Calculated properties

PtAl2/Ge(111) metal-semiconductor junction | r2SCAN with HSE06 band edges (remark: this method failed its lab check) | Ec − EF at the interface: 0.68 eV | EF − Ev at the interface: -0.02 eV